PBEsol gives rock-salt InAs (Fm3̄m) a density of 6.979 g/cm³, a mean distance to the nearest neighbour of 2.826 Å, a lattice constant a of 5.652 Å and a mean distance from the As site to its 6 nearest neighbours of 2.826 Å. When InAs (cubic, F-43m) is measured, the density is 5.667 g/cm³ (300 K).